Simulation summary

## VMnGaC (space group P-3m1)
DFT-LDA results
DOS within ~0.2 eV of EF: 0.711 states/eV per atom
spin polarization around the Fermi energy: 11.17 %
largest local spin magnetic moment μ_spin: 1.728 μB

## CaF2-type platinum dialuminide, under uniaxial strain of -1% in the [111] direction
LAK results
DOS within ~0.2 eV of EF: 0.375 states/eV per atom
average Fermi velocity: 10.42 10⁵ m/s
energy difference ΔE with respect to the unstrained lattice: 0.867 meV/atom
longitudinal stress in uniaxial tension (+) or compression (−): -1.518 GPa